DFT results

[LDA] CdAl4Sb4Se (space group R3m), +2.4% uniaxial strain along [11-20], other dimensions held: conduction-band effective mass = 0.08 m_e
[MS-PBEl] K2TiWN4 (space group I-4): conduction-band effective mass = 0.68 m_e
[N12-SX] Li2RbBrCl2 (space group Immm, no. 71), -1.6% uniaxial strain along [010]: conduction-band effective mass = 0.41 m_e
[TASK] SnHf2S5Se (space group P3m1, no. 156): conduction-band effective mass = 0.54 m_e
[TASK] C2H8N2 (space group P21/c, no. 14): conduction-band effective mass = 0.66 m_e
[GLLB-SC] Al3YB2N6 (space group P3m1, no. 156), at 10 GPa: conduction-band effective mass = 0.63 m_e
[r2SCAN+D3(BJ)] γ-selenium dioxide, -3% biaxial strain in the (001) plane: conduction-band effective mass = 1.64 m_e
[MS1] Zr2HfS3Se3 (space group R3, no. 146): conduction-band effective mass = 0.61 m_e
[LDA] CoTeBr (space group P21/m, no. 11): conduction-band effective mass = 0.46 m_e
[r2SCAN+D3(BJ)-ATM] C3H7NO2 (space group P-1): conduction-band effective mass = 2.13 m_e
[GLLB-SC] AlAsO4 (space group C2221): conduction-band effective mass = 0.64 m_e
[r²SCAN] 2H-barium nickelate (space group P63/mmc, no. 194), +1% biaxial strain in the (11-20) plane (remark: doubtful): conduction-band effective mass = 1.49 m_e